Calculated properties

According to r²SCAN+rVV10, olivine-type SnMn$_2$Se$_4$ has a bulk modulus B of 52 GPa.
At the r²SCAN+rVV10 level, TiBa$_4$Sb$_4$ [P4$_2$/nmc, #137] shows a bulk modulus B of 34 GPa.
At the r2SCAN level, Zn$_2$Sr [Imma, #74] shows a bulk modulus B of 40 GPa.
According to r2SCAN, AgZr$_4$Sc$_5$ [P4/mmm, #123] has a bulk modulus B of 73 GPa.
According to r²SCAN+rVV10, C$_{26}$H$_{28}$CoN$_4$O$_{12}$ [P$\bar{1}$, #2] has a bulk modulus B of 20 GPa.
According to r2SCAN, PdNi$_3$Sr$_2$Ge$_4$ [P$\bar{4}$m2, #115] has a bulk modulus B of 93 GPa.
At the r2SCAN level, Pd$_2$LaAsP [P4/nmm, #129] shows a bulk modulus B of 124 GPa.
According to r2SCAN, Au$_2$Pd$_3$Zr [Cmmm, #65] has a bulk modulus B of 170 GPa.
At the r2SCAN level, Ga$_4$Pd$_2$Sc$_3$ [C2/m, #12] shows a bulk modulus B of 108 GPa.
According to r2SCAN, WRu$_2$Si [P4/mmm, #123] has a bulk modulus B of 312 GPa.
At the r2SCAN level, Rh$_4$TiLa$_2$P$_3$ [P$\bar{4}$m2, #115] shows a bulk modulus B of 157 GPa.
According to r²SCAN+rVV10, WO$_8$P$_2$ [C2/m, #12] has a bulk modulus B of 65 GPa.
At the r²SCAN+rVV10 level, C$_2$H$_4$CdCl$_2$N$_4$ [P2$_1$/c, #14] shows a bulk modulus B of 29 GPa.
At the r2SCAN level, Sc8As3PS3 [R-3m] shows a bulk modulus B of 88 GPa.
According to r2SCAN, Ga$_2$Ca$_2$GeO$_7$ [P2$_1$, #4] has a bulk modulus B of 94 GPa.
According to r2SCAN, InPd$_3$Sr$_3$ [Cmcm, #63] has a bulk modulus B of 49 GPa.
According to r2SCAN, Ir$_{12}$FeCr$_3$ [P4/mmm, #123] has a bulk modulus B of 309 GPa.
According to r2SCAN, Mg$_2$S$_2$O$_7$ [P$\bar{1}$, #2] has a bulk modulus B of 70 GPa.
According to r2SCAN, Hf$_4$CN$_2$ [C2/m, #12] has a bulk modulus B of 220 GPa.
According to r2SCAN, ZnPtPd [Pm, #6] has a bulk modulus B of 195 GPa.
At the r2SCAN level, BaCsB$_3$O$_6$ [P321, #150] shows a bulk modulus B of 40 GPa.
According to r2SCAN, Co4Al3Ge [Pmmm] has a bulk modulus B of 186 GPa.
At the r²SCAN+rVV10 level, Ta2Sb5S12 [C2/m] shows a bulk modulus B of 30 GPa.
At the r2SCAN level, Pd$_2$AgO$_4$ [Fd$\bar{3}$m, #227] shows a bulk modulus B of 150 GPa.